{"formula": "diffusion of the Al vacancy along the Σ5 (210)[001] symmetric tilt grain boundary in CsCl-type RuAl", "xc": "r²SCAN", "remark": "not checked against measurements; not relaxed in its magnetic state", "defect segregation energy with respect to bulk RuAl (negative = bound) [eV]": -1.03}